Computed values

single Cs atom on freestanding 1H-WSe2 monolayer with two adjacent Se column vacancies (four Se atoms missing), as adsorbed; r2SCAN+rVV10 (remark: this method missed its lab check); magnitude of z relative to the sheet midplane: 3.76 Å